Calculated properties

| Compound | Space group | Case | Method | Remark | Result |
|---|---|---|---|---|---|
| amorphous mixed oxide of indium, gallium and zinc in the atomic proportions 4:1:1 | - | Ga atom (bonded to 4 O; 3.91 Å from the defect) at an O vacancy with one H 4.1 Å away (charge -1; as H on metal; the missing O was bonded to 3 In and 1 Ga; the metals nearest to the vacant site are In at 1.6 Å, In at 1.7 Å, In at 2.5 Å, In at 3.3 Å and In at 3.4 Å) | HSE06 on r²SCAN geometries | such values missed their lab check; a learned potential made the glass; it may ionize in a larger cell; metals trap two of the electrons, and in HSE06 such forms are almost never as stable as charge +1 | quadrupole coupling C_Q of ⁷¹Ga -12.7 MHz |
| amorphous Ga-Zn-O with Ga:Zn = 1:5 | - | Zn atom (bonded to 4 O; 2.57 Å from the defect) at interstitial H (charge +1; as a hydroxyl; nearest metals Zn at 2.3 Å, Zn at 2.3 Å, Zn at 2.4 Å, Zn at 2.6 Å and Zn at 2.9 Å) | r²SCAN | such values missed their lab check; a learned potential made the glass | quadrupole coupling C_Q of ⁶⁷Zn 12.9 MHz; field-gradient asymmetry η 0.40 |
| the reaction Mo(CH2CHCH2)Cp(CO)2* → Mo(CH2CHCH2)Cp(CO)* + CO* on Mo(110) precovered with 9.1 CO per nm² | - | 1.75 nm² cell | optB88-vdW//rev-vdW-DF2 | the same calculation in rev-vdW-DF2 missed its lab check on clean surfaces' barriers; any barrier to entering the layer is left out | energy of the transition state relative to the gas-phase reactant -1.07 eV |
| rearranged form of fluorinated β-Ga2O3(010), with terminal F and bridging F | - | recoil ejection of O from the surface, O recoil at polar 25° from the outward normal, random open azimuth, O 1.75 Å below the topmost atom with 3 bonds to surface Ga atoms, 1.37 nm² slab cell, 0 K | r²SCAN | - | mean length of its O-Ga bonds to the surface (before the kick) 1.89 Å; Bader charge of the kicked O (before the kick) -1.27 e; mean Bader charge of the Ga bonded to it (before the kick) 2.00 e |
| initially bare Si(111), with adatoms and rest atoms (2×2), after adsorbing 5.2 Br per nm² | - | removal of one surface atom as SiBr(g), 1.53 nm² cell | HSE06//r²SCAN+rVV10 | not checked against measurements; a rebuilt layer, which a real surface needn't reach; an upper bound | removal energy (at the easiest site found, with any ligands taken from the surface) 3.20 eV |
| surface step HI_ads → H_ads + I_ads on tetragonal MoSi2(112) (Si-terminated) with 6.5 I per nm² preadsorbed | - | slab area 1.24 × 10⁻¹⁴ cm² per cell | harmonic transition-state theory on optB88-vdW//rev-vdW-DF2 | the same calculation in rev-vdW-DF2 missed its lab check on clean surfaces' barriers; the surface itself rearranges; the layer has a lower arrangement that the search missed | log10 of the forward rate constant in s⁻¹ (200 °C) 8.7; log10 of the forward rate constant in s⁻¹ (300 °C) 9.3; log10 of the forward rate constant in s⁻¹ (400 °C) 9.8 |
| SiO2 on (111) silicon | - | Si atom (bonded to 4 Si at 2.31 to 2.35 Å; 4.0 Å from the defect's centre; 4.2 Å into the Si from the interface) at a Si vacancy (charge 0; 0.9 Å into the Si from the interface) in a stack | HSE06 ΔSCF | atoms' shifts narrowly missed their lab check; one small model of the interface; the frozen core made Si's shifts 12% too large in test molecules | core-level Si 2p binding-energy shift (relative to the mean line inside the Si without the defect) -0.19 eV |
| α-cristobalite SiO2(101) with 4.9 single silanols per nm² | - | band of the N-H stretch of NH bonded to Mo and N (mixed with the symmetric N-H stretch of weakly hydrogen-bonded NH2 bonded to N; one mode per cell) at the reacting site after the step O-MoCl4* + N2H4 → O-MoCl3(NHNH2)* + HCl (earlier: MoCl5 binds at O-H and loses Cl as HCl), 1.6 nm² cell | r²SCAN+rVV10 | not checked against measurements; the product may have lower forms | infrared intensity (per cell, field normal to the surface) 4.8 km/mol |
| protolytic elimination of CH4 from Ti(CH3)Cl3 + HI to form TiCl3I in the gas phase | - | - | ωB97M-V//ωB97X-D3(BJ) | this method missed its lab check on activation energies | activation enthalpy at 298 K (from separated reactants, singlet path) 70.6 kJ/mol |
| pristine (110) face of NiAl | - | ordered monolayer of the phosphonic acid C8H19O3P (R-PO(OH)2 → RPO3* + H2, R = octyl), molecular coverage 4.33 nm⁻², 1 per periodic cell | rev-vdW-DF2 | this kind of calculation missed its lab check; such tilts were far too large | tilt of the tails from the surface normal 41 degrees |
| amorphous In-Zn-O with In:Zn = 5:1 | - | In atom (bonded to 5 O; 2.83 Å from the defect) at interstitial H (charge -1; as a hydroxyl; nearest metals In at 2.6 Å, In at 2.8 Å, In at 2.8 Å, In at 2.8 Å and In at 2.8 Å) | r²SCAN | such values missed their lab check, which had only other elements; a learned potential made the glass; it may ionize in a larger cell; metals trap two of the electrons, and in HSE06 such forms are almost never as stable as charge +1; includes a lasting rearrangement of the glass; the sign means little, as η is near 1 | quadrupole coupling C_Q of ¹¹⁵In -147 MHz; field-gradient asymmetry η 0.95 |
| gaseous AlHI2 | - | name: hydridodiiodoaluminium | binary-encounter-Bethe (BEB) theory on G0W0 levels//ωB97X-D3(BJ) | not checked against measurements | total electron-impact ionization cross section at 10 eV 0.00663 Å²; total electron-impact ionization cross section at 12 eV 1.36 Å²; total electron-impact ionization cross section at 15 eV 4.30 Å²; total electron-impact ionization cross section at 20 eV 8.20 Å²; total electron-impact ionization cross section at 30 eV 12.4 Å²; total electron-impact ionization cross section at 50 eV 14.5 Å² |
| hexagonal La2O3(0001) surface, bare to begin with, after 7.5 O per nm² were each replaced by 2 F | - | periodic surface cell, 1.20 nm² in area | RPBE//r²SCAN+rVV10 | a rebuilt layer, which a real surface needn't reach | shift of the vacuum level from the unmodified surface (against the potential deep in the slab) -0.11 eV |
| a-InGaZnO4 (6.9 OH/nm²) | - | band of the symmetric C-H stretch of CH3 bonded to C (one mode per cell) at the reacting site before the step O-H* + O-ZnEt* → (O)2Zn* + C2H6 (earlier: ZnEt2 binds at O-H and loses Et as C2H6), computational cell 1.2 nm² in area | r²SCAN+rVV10 | not checked against measurements; one small patch, and a learned potential made the glass | infrared intensity (per cell, field normal to the surface) 4.4 km/mol |
| HfO2 | P4_2/nmc | hafnium-site rhodium (Rh_Hf) | HSE | this charge state isn't settled | distance from the Rh atom to its nearest neighbour, O (charge +7) 1.82 Å; displacement of the Rh atom from the lattice site (charge +7) 0.17 Å; distance from the Rh atom to its nearest neighbour, O (charge +6) 1.85 Å; displacement of the Rh atom from the lattice site (charge +6) 0.52 Å; distance from the Rh atom to its nearest neighbour, O (charge +2) 1.89 Å; displacement of the Rh atom from the lattice site (charge +2) 0.29 Å |
| H2O2/HF-mediated oxidation of the Ge-Ge bond of Ge(OH)3-GeH3 (cluster model for Ge) in water | - | nonconcerted oxidation, 3 additional explicit H₂O, 1 M preformed etchant complex | B3LYP-D4/C-PCM | this method missed its lab check; B3LYP-D4 and ωB97M-V disagree, so the saddle may be misplaced; ωB97M-V's barriers for Ge and SiGe are far above those from measured etch rates | Gibbs energy rise at 25 °C (between the two points that set ωB97M-V's barrier) 88.7 kJ/mol |
| rutile GeO2 | - | vacancy on the oxygen sublattice next to interstitial hydrogen (V_O–H_i), charge +1, atom: O with 3 Ge at 1.79 to 1.88 Å, 3.9 Å from the defect | r²SCAN ΔSCF | such values missed their lab check; the H fills the vacancy | core-level O 1s binding-energy shift (relative to the perfect crystal) 0.78 eV; initial-state part of the O 1s shift (relative to the perfect crystal) 0.64 eV; final-state (screening) part of the O 1s shift (relative to the perfect crystal) 0.14 eV |
| substitutional C on the O site near the a-SiO2/a-InGaZnO4 interface, model 2 | - | at a depth of 3.4 Å in amorphous InGaZnO4 from interface 2 | HSE | one site in one model; one charge is only metastable; includes a wider rearrangement of the stack; its depth differs with its charge; this method missed its lab check | transition level above valence band of amorphous InGaZnO4 (+4/+3) 3.97 eV |
| bilayer of GaSe-type Ga2SeTe (Te-Ga-Ga-Se from the bottom) on SnSe2 with its upper layer shifted 5/12 of the cell's long diagonal from AbC CbbC stacking | - | letters read from the bottom, capitals for anions, all layers strained to one lattice, AbC AccA stacking at 1/3 | r²SCAN+rVV10 | not checked against measurements; rough, as the gap is nearly or fully closed | energy relative to AbC AccA stacking 11.56 meV per unit cell; interlayer spacing between the facing atomic planes 3.391 Å; electrostatic potential step (vacuum above minus below) -147.8 mV |
| fluorinated ZnO(10-10) (wurtzite) with F at 11.9 per nm² | - | surface Zn atom (bonded to 2 O and F, and to 2 F of the adsorbate; 2.5 Å below the adsorbate-free surface's top heavy atom) beside reacted NF3 (split into NO (with O from the slab, with no bond to the surface) and 3 × F (on Zn)), surface coverage 0.75 nm⁻² | r²SCAN ΔSCF on r²SCAN+rVV10 geometries | its lab check passed, but had no case like this; the surface is metastable, as it has a lower form; its calibration, in a metal, may not carry over; other products may be lower | core-level Zn 2p3/2 binding energy (from the vacuum level of the adsorbate-free surface, calibrated to one measured line) 1028.67 eV |
| Si2N2O | Cmc2_1 | silicon-site aluminum next to silicon-site aluminum (Al_Si–Al_Si), ground-state structure at each charge state q | HSEsol | not checked against measurements | relaxation volume (charge 0) 12.8 Å³ |
| amorphous In-Ga-O with In:Ga = 3:1 | - | O atom (bonded to 4 In; 2.84 Å from the defect) at an O vacancy (charge +2; the missing O was bonded to 3 In and 1 Ga; nearest metals Ga at 2.0 Å, In at 2.3 Å, In at 2.7 Å, In at 2.8 Å and In at 3.1 Å) | r²SCAN | not checked against measurements; a learned potential made the glass; without the cell's charged background, about 0.2 eV higher per unit of positive charge; with the core hole its sign may differ | initial-state O 1s binding-energy shift (relative to its element's mean in the defect-free film) 0.60 eV; initial-state O 1s binding-energy shift (relative to the same atom without the defect) 0.44 eV |
| aqueous cleavage of the Si-Si bond of SiF3-SiH2BH3⁻ (a cluster model of boron-doped silicon) by F⁻ | - | 3 additional explicit water molecules, 1 M etchant, associative mechanism | ωB97M-V/C-PCM//B3LYP-D4 | this method missed its lab check; continuum solvation is poor at so high a charge; a lower path may exist | Gibbs energy barrier at 25 °C (largest rise from the reactants or any minimum reached first) 129.5 kJ/mol; log10 of the Eyring rate per bond in s⁻¹ (25 °C, 1 mol/L of etchant) -9.9 |
| (2×1)-reconstructed Ge(100) surface with each dimer atom capped by a single H | - | band of the skeletal bend at N bonded to two C and Ge (mixed with the skeletal bend at Ge bonded to three Ge and N; the higher in wavenumber of 2 such; one mode per cell) at the reacting site after the step Ge-H* + Hf(NEtMe)4 → Ge-NEtMe* + HfH(NEtMe)3, computational cell 1.3 nm² in area | r²SCAN+rVV10 | not checked against measurements; the product may have lower forms | infrared intensity (per cell, field normal to the surface) 0.3 km/mol |
| O vacancy with 2 N in place of 2 O beside it near the interface of orthorhombic HfO2(100) on amorphous SiO2 | - | at a depth of 0.7 Å in orthorhombic HfO2, measured from interface 1 | HSE | one site in one model; involves a charge at which two N have bonded as N2 or its anion; the defect moves or rebonds away from this site; includes a wider rearrangement of the stack; its depth differs with its charge; this method missed its lab check | transition level above valence band of orthorhombic HfO2 (+6/+4) 1.49 eV |
| amorphous In2O3 | - | In atom (bonded to 6 O; 3.59 Å from the defect) at an O vacancy holding one H (charge -1; as H on metal; the missing O was bonded to 4 In; nearest metals In at 1.9 Å, In at 2.2 Å, In at 2.4 Å, In at 2.4 Å and In at 3.4 Å) | LAK on r²SCAN geometries | such values missed their lab check, which had only other elements; a learned potential made the glass; it may ionize in a larger cell; metals trap two of the electrons, and in HSE06 such forms are almost never as stable as charge +1; includes a lasting rearrangement of the glass | quadrupole coupling C_Q of ¹¹⁵In 114 MHz |
| elementary step CH3CH(CH3)NCCH3* → CH3C(CH3)NCCH3* + H* on the Al/Cu-terminated θ-CuAl2(101) surface | - | - | RPBE//rev-vdW-DF2 | - | activation barrier from the adsorbed reactant 1.50 eV |
| amorphous mixed oxide of indium, gallium and zinc in the atomic proportions 2:1:3 | - | O atom (bonded to 1 In, 1 Ga and 1 Zn; 2.76 Å from the defect) at an O vacancy holding one H (charge -1; as H on metal; the missing O was bonded to 1 In and 2 Zn; nearest metals Zn at 1.2 Å, In at 1.8 Å, Zn at 2.0 Å, Zn at 3.2 Å and Zn at 3.3 Å) | r²SCAN | not checked against measurements; a learned potential made the glass; it may ionize in a larger cell; metals trap two of the electrons, and in HSE06 such forms are almost never as stable as charge +1; without the cell's charged background, about 0.2 eV higher per unit of positive charge; with the core hole its sign may differ | initial-state O 1s binding-energy shift (relative to its element's mean in the defect-free film) -0.05 eV; initial-state O 1s binding-energy shift (relative to the same atom without the defect) -0.10 eV |
| Rh(cyclo[CCH2CH2CHCHCH2CH2CH]) on Rh(211) with an O areal density of 15.0 nm⁻² | - | slab area 1.07 × 10⁻¹⁴ cm² per cell | optB88-vdW//rev-vdW-DF2 | the same calculation in rev-vdW-DF2 missed its lab check on clean surfaces; the surface itself rearranges; the search may have missed a lower arrangement of the layer; the clean surface was searched harder than the layer | change in adsorption energy from the clean surface (positive if weaker) 1.30 eV |
| the aqueous oxidation of the Ga-N bond of GaCl2(H2O)-NH2 (a cluster model of GaN) by Br2 | - | 3 further explicit waters, etchant at 1 mol/L, multistep oxidation | ωB97M-V/C-PCM//B3LYP-D4 | this method missed its lab check; includes the metal's uptake of water; the metal may hold too few waters | Gibbs energy of the reactant complex relative to the separated reactants (25 °C) 22.5 kJ/mol; Gibbs energy of the first intermediate relative to the separated reactants (with the bond whole and no new group other than water on the metal, 25 °C) 42.1 kJ/mol; Gibbs energy of the second intermediate relative to the separated reactants (with the bond whole and no new group other than water on the metal after the oxidant has split, 25 °C) 12.0 kJ/mol; Gibbs energy of the third transition state relative to the separated reactants (Ga-Br forms, 25 °C) 33.0 kJ/mol; Gibbs energy of the third intermediate relative to the separated reactants (with the bond whole and a new group other than water on the metal after the oxidant has split, 25 °C) 19.3 kJ/mol; Gibbs energy of the product complex relative to the separated reactants (25 °C) 14.0 kJ/mol |
| amorphous In-Ga-Zn oxide (In:Ga:Zn = 5:1:6) | - | In atom (bonded to 6 O; to 5 O without the defect; 2.88 Å from the defect) at interstitial H (charge -1; as a hydroxyl; nearest metals Zn at 2.2 Å, Zn at 2.4 Å, In at 2.5 Å, Zn at 2.7 Å and In at 2.7 Å) | r²SCAN | such values missed their lab check, which had only other elements; a learned potential made the glass; it may ionize in a larger cell; metals trap two of the electrons, and in HSE06 such forms are almost never as stable as charge +1; the sign means little, as η is near 1 | quadrupole coupling C_Q of ¹¹⁵In 221 MHz; field-gradient asymmetry η 0.92 |
| freely suspended single-layer graphene | - | one impact of a neutral 15 eV Ar atom, normally incident on a substrate at 0 K, aimed 0.1 Å off the center of the widest hollow among the outermost atoms, along a line 1.32 and 1.36 Å from two top-layer carbon atoms, depths from the outermost substrate atom, negative on the vacuum side | r²SCAN molecular dynamics | one trajectory, not a mean | distance from the projectile to its nearest atom (at 1.3 fs) 3.45 Å; distance from the projectile to its nearest atom (at 9 fs) 2.86 Å; distance from the projectile to its nearest atom (at 16.9 fs) 2.34 Å; distance from the projectile to its nearest atom (at 27.4 fs) 2.07 Å; distance from the projectile to its nearest atom (at 32.5 fs) 2.16 Å; distance from the projectile to its nearest atom (at 63.7 fs) 3.42 Å |